| crystal | space group | case | functional | remark | result |
|---|---|---|---|---|---|
| monoclinic GeS₆SeSn₃Te | Cm | - | PET-OMat-S (machine-learned potential) | - | shear modulus (Hill average) 23.13 GPa; Young's modulus (Hill average) 57.65 GPa; highest zone-centre vibration of the computed cell 299.3 cm⁻¹; energy of mixing from Sn4S6SeTe and Ge4S6SeTe in the R3m structure 7.841 meV/atom; Poisson's ratio (Hill average) 0.246; longitudinal speed of sound in a polycrystal 3.864 km/s |
| Hf₂Te₆Ti | - | neutral tellurium vacancy defect (Vac_Te) (next to 3 Hf) in a sheet, 27 atoms per supercell | DFT-PBEsol | - | density of states within about 0.4 eV of the Fermi level 0.528 states/eV per atom |
| monoclinic NiPd₃Sn₆ | P2₁/c | neutral tin vacancy defect (Vac_Sn) (next to 1 Ni, 4 Pd and 4 Sn), 40 atoms per supercell | DFT-r2SCAN | - | density of states within about 0.4 eV of the Fermi level 0.418 states/eV per atom |
| tetragonal BiHfMg | P4/nmm | (100) surface plane, 4.3 Å thick | PET-OMat-S (machine-learned potential) | - | surface energy 1.0 J/m² |
| trigonal Co₂Ga₃ | P3̄m1 | - | HSE12s | - | density of states within about 0.4 eV of the Fermi level 0.558 states/eV per atom; shear modulus (Hill average) 58.51 GPa; Young's modulus (Hill average) 156.7 GPa; elastic constant C11 261.4 GPa; elastic constant C12 121.7 GPa; elastic constant C13 90.69 GPa |
| trigonal MoNbTe₈W₂ | P3m1 | neutral antisite niobium on the tellurium sublattice (Nb_Te) (site 4 of 8), 36 atoms per supercell | DFT-HSE06 | - | density of states within about 0.4 eV of the Fermi level 0.261 states/eV per atom |
| monoclinic AlN₂Sc | Pm | neutral aluminum vacancy defect (Vac_Al) (site 3 of 4), 32-atom cell, chemical potentials of the pure elements | DFT-r2SCAN | doubtful: the cell, or its vacuum, may be too small for this result | formation energy 8.7 eV |
| 1T-NbSe₂ | P3̄m1 | - | r²SCAN+D3(BJ) | - | density of states within about 0.4 eV of the Fermi level 0.539 states/eV per atom |